DFT results

1. intermetallic V3W3Cr2, thin film exposing the (010) face, thickness ≈ 8 Å, indexed as {110} in the underlying tetragonal cell, Nb substituted for the outermost V: HSE12s DOS within ~0.2 eV of EF 0.613 states/eV per atom
2. trigonal intermetallic LaAu2ZnGa2 (11-20) surface (P-3m1), 6.6 Å thick film: DFT-PBEsol DOS within ~0.2 eV of EF 0.723 states/eV per atom
3. LaCoZn (P-62m), (10-10) surface, 6.1 Å film: DFT-PBEsol (remark: doubtful) DOS within ~0.2 eV of EF 0.702 states/eV per atom
4. Ag5Al3, (100) film, about 9 Å thick ({103} on the underlying tetragonal axes), with Cu for the outermost Ag: DFT-r2SCAN DOS within ~0.2 eV of EF 0.306 states/eV per atom
5. Mg2Ir3Zn3 (Amm2), (010) surface, 17.8 Å film: DFT (LDA) DOS within ~0.2 eV of EF 0.513 states/eV per atom
6. tetragonal intermetallic MoIr2 (001) surface (I4_1/amd), 17.3 Å thick film: DFT-HSE06 DOS within ~0.2 eV of EF 0.519 states/eV per atom
7. hexagonal intermetallic CoCu3 (11-20) surface (P-6m2), 6.2 Å thick film: DFT-PBEsol DOS within ~0.2 eV of EF 0.736 states/eV per atom, spin polarization ratio near the Fermi energy -51.81 %, largest single-site spin moment (m_max) 1.816 μB
8. rubidium cobalt oxide RbCo3O6, thin film exposing the (010) face, approximately 13 Å thick, indexed in the unit cell of the ordered structure: N12 DOS within ~0.2 eV of EF 0.553 states/eV per atom, spin polarization ratio near the Fermi energy -63.08 %, largest single-site spin moment (m_max) 1.733 μB
9. tetragonal tantalum titanium oxide TaTi2O6 (001) surface (P4_2/mnm), 13.4 Å thick film: DFT-PBEsol DOS within ~0.2 eV of EF 0.381 states/eV per atom, spin polarization ratio near the Fermi energy 4.39 %, largest single-site spin moment (m_max) 0.346 μB
10. orthorhombic vanadium tungsten molybdenum silicide VWMo2Si8 (010) surface (Cmm2), 7.8 Å thick film: r²SCAN+rVV10+SOC DOS within ~0.2 eV of EF 0.524 states/eV per atom
11. tetragonal strontium copper gallium nitride SrCuGaN (100) surface (P4/nmm), 15.0 Å thick film: DFT (LDA) DOS within ~0.2 eV of EF 0.332 states/eV per atom
12. Au2Sn (I4/mmm): HSEsol DOS within ~0.2 eV of EF 0.268 states/eV per atom, ⟨vF⟩ 12.26 10⁵ m/s
13. tetragonal tungsten vanadium oxide WVO4 (110) surface (I4_1md), 7.1 Å thick film: DFT-PBEsol DOS within ~0.2 eV of EF 0.383 states/eV per atom
14. orthorhombic intermetallic AuAg5Zn6 (010) surface (Cmmm), 19.7 Å thick film: r²SCAN+D3(BJ) DOS within ~0.2 eV of EF 0.257 states/eV per atom
15. trigonal intermetallic MgPd3Cu2 (P-3m1): DFT-PBEsol DOS within ~0.2 eV of EF 0.216 states/eV per atom, modulus of rigidity (Hill average) 55.31 GPa, Young's modulus (Voigt–Reuss–Hill average) 148.3 GPa, C11 264.9 GPa, C12 113.9 GPa, C13 90.90 GPa
16. tetragonal intermetallic ZrNbGa (100) surface (P4/nmm), 7.6 Å thick film: DFT-HSE06 DOS within ~0.2 eV of EF 0.641 states/eV per atom